Calculated properties

formula & method & remark & thermochemical threshold at 0 K [eV] \\
\hline
gas-phase dissociative ionization e⁻ + CoCp(CO)2 → CoCp(CO)⁺ + CO + 2 e⁻ & ωB97M-V//ωB97X-D3(BJ) & not checked against measurements; unsure, as CCSD(T) disagrees; the double hybrid and the other functionals disagree; a ground state's spin is unsure & 8.30 \\
gas-phase dissociative ionization e⁻ + SbCl2(NMe2) → SbCl2 + NMe2⁺ + 2 e⁻ & ωB97M-V//ωB97X-D3(BJ) & not checked against measurements; a ground state's spin is unsure; the ion is taken intact, though it has a lower isomer & 11.19 \\
dissociative (e,2e) reaction of gas-phase Fe(O$_2$CH)$_2$ leading to neutral Fe(O$_2$CH) and structurally rearranged O$_2$CH⁺ & r2SCAN-D4//ωB97X-D3(BJ) & not checked against measurements; a ground state's spin is unsure & 12.42 \\
the gas-phase dissociative ionization e⁻ + GeMe3(SiCl3) → GeMe2(SiCl3)⁺ + CH3 + 2 e⁻ & B2GP-PLYP-D3(BJ)//ωB97X-D3(BJ) & not checked against measurements & 10.14 \\
the gas-phase dissociative ionization e⁻ + GeMe2(vinyl) → GeMe(vinyl)⁺ + CH3 + 2 e⁻ & PBE0-D3(BJ)//ωB97X-D3(BJ) & not checked against measurements & 9.78 \\
gas-phase dissociative ionization e⁻ + SnH(OMe)2 → Sn(OMe)2⁺ (rearranged) + H + 2 e⁻ & PBE0-D3(BJ)//ωB97X-D3(BJ) & not checked against measurements & 9.17 \\
the gas-phase dissociative electron attachment e⁻ + BHEt2 → BEt2 + H⁻ & CCSD(T)//ωB97X-D3(BJ) & not checked against measurements & 3.69 \\
gas-phase ion-pair formation e⁻ + ScMe3 → ScMe2⁺ + CH3⁻ + e⁻ & CCSD(T)//ωB97X-D3(BJ) & not checked against measurements & 9.05 \\